Calculated properties

DFT-r2SCAN predicts that a W-on-Si substitution in 4H-silicon carbide (4H polytype, quasi-cubic silicon site, q = +1, 1 unpaired spin) (remark: rough, as its electronic state depends on the k-points) has a W self-force constant along the softest principal axis of 23.8 eV/Å², an intermediate principal on-site spring constant k_mid of tungsten of 28.7 eV/Å² and a W self-force constant along the stiffest principal axis of 39.7 eV/Å².